Calculated properties

When Ni9TaY2 (P4/mmm) is calculated with r2SCAN meta-GGA (remark: metallic, and in good metals electrons carry most of the heat), the K/G is 2.01, the compressional wave velocity is 5.31 km/s, the transverse sound velocity is 2.90 km/s, the Debye velocity is 3.24 km/s, the TD is 407 K and the minimum phonon thermal conductivity is 1.1 W/m-K. When LaNi4B (P6/mmm) is calculated with r2SCAN meta-GGA (remark: metallic, and in good metals electrons carry most of the heat), the κe (Wiedemann–Franz, 300 K) is 28 W/m-K, the K/G is 2.17, the compressional wave velocity is 5.49 km/s, the transverse sound velocity is 2.93 km/s, the Debye velocity is 3.28 km/s, the TD is 416 K and the minimum phonon thermal conductivity is 1.2 W/m-K. We ran r2SCAN meta-GGA on Au3NaCs4 (Pmm2) and found that its plasma energy ħω_p is 1.08 eV, its rms band velocity at the Fermi level is 2.87 ×10⁵ m/s, its resistivity–mean free path product (ρλ) is 132 ×10⁻¹⁶ Ω m², its ωp,min is 0.78 eV, its ħω_p (max) is 1.38 eV and its product of bulk resistivity and mean free path (ρ0λ) along the optimal axis is 93.1 ×10⁻¹⁶ Ω m². We ran r2SCAN with spin–orbit coupling on SnCa2Br6 (P-31m) and found that its VB spin splitting is 0.00 meV, its VB spin-splitting coefficient α is 0.00 eV Å, its CB spin splitting is 0.00 meV and its SOC-induced spin-splitting parameter α (conduction band) is 0.00 eV Å. When IrV6Ge (Pm-3) is calculated with r2SCAN meta-GGA, the average Bader volume per V atom is 11.0 Å^3, the average Bader volume per Ir atom is 22.4 Å^3 and the average Bader volume per Ge atom is 18.5 Å^3. We ran r2SCAN meta-GGA on AgPtPd2Ca4 (R-3m) and found that its CIELAB lightness L* is 85, its color coordinate a* is 2, its color parameter b* is 11 and its C* is 11. When Zn3Pt2Ba (C2/m) is calculated with r2SCAN meta-GGA, the average Bader volume per Ba atom is 26.9 Å^3, the average Bader volume per Pt atom is 26.4 Å^3 and the average Bader volume per Zn atom is 14.4 Å^3. We ran r2SCAN meta-GGA on PaNaN2 (R-3m) and found that its in-plane (ab) electron effective mass is 6.5 m_0 and its electron effective mass along c is 2.0 m_0. When LiCm2HO3 (Immm) is calculated with r2SCAN shifted to the HSE06 gap, the n (E ∥ a, λ = 589 nm) is 2.31, the index of refraction along b at a wavelength of 589 nm is 2.27 and the refractive index for 589 nm light polarised parallel to the c-axis is 2.38. We ran r2SCAN+rVV10 shifted to the HSE06 gap on Tl3RbBr8 (C2/m) and found that its 589 nm refractive index along an indicatrix axis inclined at 25° to a is 2.04, its index of refraction along b at a wavelength of 589 nm is 2.06 and its refractive index (589 nm, 26° from c) is 2.15. When In3PtBa (P4/nmm) is calculated with r2SCAN meta-GGA, the atomic volume is 27.0 A^3/atom. When Na2TiOS2 (P21/c) is calculated with r2SCAN meta-GGA, the electron effective mass at 6° from the c axis is 4.1 m_0, the electron effective mass along b is 11 m_0 and the me* at 6° from the (100) plane normal is 12 m_0. When In4La (Imma) is calculated with r2SCAN meta-GGA, the C11 is 85.4 GPa, the C12 is 38.5 GPa, the C13 is 50.3 GPa, the C22 is 86.3 GPa, the C23 is 26.8 GPa and the C33 is 86.7 GPa. When CrYF6 (Fm-3m) is calculated with r2SCAN+U, the average Bader volume per Y atom is 12.5 Å^3, the average Bader volume per Cr atom is 7.4 Å^3 and the average Bader volume per F atom is 16.6 Å^3. When Al2ScY (P4/mmm) is calculated with r2SCAN meta-GGA, the density of states at the Fermi level is 0.36 per eV per atom. When ZnRu4Ta3 (P4/mmm) is calculated with r2SCAN meta-GGA, the principal EFG component Vzz at the Ru site is 1.21 ×10²¹ V/m², the EFG asymmetry parameter η at the Ru site is 0.37, the abs(CQ) for Ru is 13.5 MHz, the highest NQR transition frequency for Ru is 3.95 MHz, the principal EFG component Vzz at the Zn site is 0.25 ×10²¹ V/m² and the EFG asymmetry parameter η at the Zn site is 0.00. We ran r2SCAN meta-GGA on SrMn4P2 (Cmmm) and found that its average Sr Bader charge is 1.46 e, its average Mn Bader charge is 0.34 e and its average P Bader charge is -1.40 e. We ran r2SCAN meta-GGA on RuTbB2 (Pnma) and found that its average Bader volume per Tb atom is 14.7 Å^3, its average Bader volume per Ru atom is 16.8 Å^3 and its average Bader volume per B atom is 9.2 Å^3. We ran r2SCAN meta-GGA on SnNi5Ca (Pnma) and found that its total ms (with SOC) is 1.45 μB per formula unit. We ran r2SCAN+rVV10 on C4H12GaNO (P21/c) and found that its average Bader volume per N atom is 8.0 Å^3, its average Bader volume per H atom is 6.8 Å^3, its average Bader volume per Ga atom is 11.6 Å^3, its average Bader volume per C atom is 11.2 Å^3 and its average Bader volume per O atom is 14.6 Å^3. When ordered YbIn1.5Ga0.5 (P3m1) is calculated with r2SCAN meta-GGA, the ρλ product along the least favorable axis is 72.0 ×10⁻¹⁶ Ω m². We ran r2SCAN+rVV10 on PaTl2Te3 (C2/m) and found that its dNN(Pa–Te) is 3.08 Å and its dNN(Tl–Te) is 3.32 Å. We ran r2SCAN meta-GGA on Au2Pd2Zr (C2/m) and found that its reflectivity at 450 nm is 49 %, its reflectivity at 550 nm is 54 %, its reflectivity at 633 nm is 51 % and its reflectivity at 650 nm is 50 %. We ran r2SCAN meta-GGA on Sr2CoC4 (P-1) and found that its principal EFG component Vzz at the Co site is 5.70 ×10²¹ V/m², its EFG asymmetry parameter η at the Co site is 0.21, its abs(CQ) for Co is 57.9 MHz and its highest NQR transition frequency for Co is 12.3 MHz. We ran r2SCAN meta-GGA on Mg2Ca7Sr2 (C2/m) and found that its average Bader volume per Sr atom is 29.1 Å^3, its average Bader volume per Ca atom is 35.9 Å^3 and its average Bader volume per Mg atom is 73.6 Å^3. We ran r2SCAN meta-GGA on In6PdGe2 (P-62m) and found that its interband imaginary permittivity ε″ at 3 eV is 11 and its interband imaginary permittivity ε″ at 5 eV is 3.4. When Sr4N2Se (Cmcm) is calculated with HSE06 hybrid DFT, the computed band gap is 1.19 eV. We ran HSE06 hybrid DFT on EuBaH2Br2 (P4mm) and found that its computed band gap is 2.84 eV. When ordered Hf0.5Zr0.5RhSb (Pm) is calculated with r2SCAN meta-GGA, the average Hf Bader charge is 1.72 e, the average Zr Bader charge is 1.66 e, the average Rh Bader charge is -1.36 e and the average Sb Bader charge is -0.33 e. We ran r2SCAN meta-GGA on ordered YAlGe0.5Si0.5 (Amm2) and found that its density of states at the Fermi level is 0.27 per eV per atom. When PtFrAtO6 (P312) is calculated with r2SCAN with spin–orbit coupling, the VB spin splitting is 130 meV and the CB spin splitting is 260 meV. When HBr phase III (Cmc21) is calculated with r2SCAN+rVV10, the K/G is 1.36, the compressional wave velocity is 2.18 km/s, the transverse sound velocity is 1.33 km/s, the Debye velocity is 1.47 km/s, the TD is 157 K and the minimum phonon thermal conductivity is 0.35 W/m-K. When it is measured, the Debye temperature is 92 K (solid, calorimetric, from low-temperature heat capacity).